Q: What does Stillinger-Weber (force field) give for ordered Hg0.75Cd0.25S in Amm2?
A: The bulk modulus K is 67 GPa.

In the lab, InSb (ZnS type, F-43m) shows a band gap of 0.17 eV (298 K).
Task: estimate the HSE12s result for wurtzite indium(III) antimonide.
Answer: calculated Eg^dir 0.339 eV

Q: What does r2SCAN give for Ba2TlPCl2 in P-6m2 ((0001) in-plane biaxial strain of +3%) (remark: doubtful)?
A: The d_max from Ba to its first coordination shell is 3.565 Å.

Task: estimate the LDA result for IrCo7 in Fm-3m.
Answer: calculated E_gap 0.00 eV

Task: estimate the MACE-MPA-0 (machine-learned potential) result for La2CdZnAs2O2 in P-4m2.
Answer: lowest zone-center optical phonon frequency (negative if imaginary) 51.83 cm^-1

Task: estimate the PET-MAD-S 1.6 (machine-learned potential) result for SrPd2In in Pmma ((001) in-plane biaxial strain of -1%).
Answer: volume per atom 22.5 Å³ per atom

Q: What does MACE-MPA-0 (machine-learned potential) give for Cu2PtNiAl4 in Imma?
A: The G_Hill is 34.19 GPa, the aggregate Young's modulus Y (VRH) is 95.24 GPa, the highest Γ-point phonon frequency of the simulation cell is 358.6 cm^-1, the total energy with respect to the P4/mmm-ordered phase is -1.189 meV per atom, the Poisson's ratio νH in the Hill approximation is 0.393 and the polycrystalline longitudinal elastic wave velocity vl is 5.020 km/s.

Q: What does HSE06 give for Nb3Al2Mo4 in P-3m1 (-1.5% axial strain in the [1-100] direction)?
A: The E(ε) − E(0) is 1.663 meV per atom and the uniaxial stress (tension positive) is -2.564 GPa.

Task: estimate the PBEsol result for CsCrSb2S7 in C2 (remark: without LO-TO splitting).
Answer: maximum zone-center phonon frequency (no LO-TO splitting) 392 cm^-1

Task: estimate the PBEsol result for Mn3Fe2Ni in P3m1.
Answer: elastic constant C13 107.4 GPa, elastic constant C33 504.4 GPa, elastic constant C44 123.5 GPa, largest on-site spin moment 1.131 μ_B, Poisson's ratio νH in the Hill approximation 0.257 and polycrystalline longitudinal elastic wave velocity vl 7.048 km/s

Task: estimate the r2SCAN result for SnSi6C2Ge5 in R3m (at 3 GPa).
Answer: density of states N(E) averaged over approximately EF ± 0.4 eV 0.060 states/eV per atom

Task: estimate the PET-MAD-S 1.6 (machine-learned potential) result for Hf4TiSe5Te5 in P3m1 (remark: doubtful: it includes the strain energy of another functional's geometry).
Answer: formation energy per atom -1.22 eV/atom